First-principles data

* CaC2-type BaO2, Sc on the Ba site, Sc doping level: 5%: hybrid DFT (HSE06) computed largest energy gap near the Fermi level 2.867 eV, computed E_LUMO − E_HOMO 2.867 eV, net magnetic moment of the simulation cell (spin only) 1 μB, maximum site-projected spin moment 0.703 μB
* MgHfSn2 [R-3m]: DFT (PBEsol) formation enthalpy -0.23 eV atom⁻¹
* TiCu8 [I4/mmm]: DFT (PBEsol) average volume per atom 11.9 A^3/atom
* BeMg2ZnS4 [C2]: hybrid DFT (HSE06) computed band-gap energy 4.42 eV
* Cd2HgS3 [Cmc2_1]: DFT (r2SCAN) average volume per atom 25.6 A^3/atom
* Zr6N2O [Pnnm], (001) surface, 9.7 Å film: DFT (r2SCAN) density of states N(E) averaged over approximately EF ± 0.2 eV 0.665 states/eV per atom
* Pt2Sn [I4/mmm], Pd on the Pt site, sublattice concentration 1/16: DFT (PBEsol) density of states N(E) averaged over approximately EF ± 0.4 eV 0.360 states/eV per atom
* Cd2In2O5 [R3m], (11-20)-oriented surface, slab thickness = 5.3 Å: hybrid DFT (HSE06) EA 4.31 eV
* HfTi2C2N [P3m1]: hybrid DFT (HSE06) density of states N(E) averaged over approximately EF ± 0.2 eV 0.160 states/eV per atom
* Sr2Mg6Zn3 [P-62m], (10-10)-oriented surface, slab thickness = 7.4 Å: HSE12s computed band-gap energy 0.00 eV
* La6CuAuAl6Si4 [P-62m]: DFT (PBEsol) density of states N(E) averaged over approximately EF ± 0.4 eV 0.475 states/eV per atom, E_mix (ref. La3CuAl3Si2 and La3AuAl3Si2, both P-62m) -1.086 meV/atom
* HfNi2Si2 [I4/mmm]: DFT (LDA) density of states N(E) averaged over approximately EF ± 0.4 eV 0.535 states/eV per atom
* PtPd6Cu [P4/mmm], Zn on the Cu site, sublattice concentration 1/4: hybrid DFT (HSE06) density of states N(E) averaged over approximately EF ± 0.4 eV 0.999 states/eV per atom
* Nb3Rh [Fm-3m], (110)-oriented surface, slab thickness = 4.5 Å: r2SCAN+SOC surface energy 2.24 J/m²
* CdZn3S2Te2 [Pm], neutral Cd self-interstitial, 32-atom supercell, referenced to the pure elements: hybrid DFT (HSE06) ΔEf 2.56 eV
* orthorhombic perovskite CaHfS3, (100)-oriented surface, slab thickness = 10.4 Å: HSEsol computed minimum direct band gap 2.646 eV
* Co2Si [Pnma], Pd on the Co site (site 2 of 2), sublattice concentration 1/16: DFT (r2SCAN) density of states N(E) averaged over approximately EF ± 0.4 eV 0.601 states/eV per atom, spin polarization P close to the Fermi level -32.42 %, net magnetic moment of the simulation cell (spin only) 11.76 μB, maximum site-projected spin moment 1.204 μB
* RbNbOI4 [P-1]: r2SCAN+D3(BJ) calculated density 4.987 g cm⁻³, average nearest-neighbor distance ⟨dNN⟩ 2.670 Å, average distance d_avg from Nb to the 2 nearest atoms 1.958 Å
* H6AsNO4 [I-42d], P substituting for N, 1 in 4: DFT (r2SCAN) ΔE_sub 3.12 eV
* Bi3SbS6 [Cmc2_1]: PET-MAD-S 1.6 (machine-learned potential) formation enthalpy -0.35 eV atom⁻¹
* YScIn6 [P4/mmm], Pb on the In site (next to 8 In and 4 Y), sublattice concentration 1/24: SevenNet-0 (machine-learned potential) ΔE_sub 0.18 eV
* TiRh8 [I4/mmm], (110)-oriented surface, slab thickness = 22.8 Å: DFT (r2SCAN) surface energy 2.42 J/m²
* Ag4CuIn [P4/mmm], neutral Cu vacancy, 24 atoms/cell: HISS density of states N(E) averaged over approximately EF ± 0.4 eV 0.256 states/eV per atom
* Li8Pb3 [C2/m], (110)-oriented surface, slab thickness = 4.0 Å: r2SCAN+rVV10+SOC surface energy 0.66 J/m²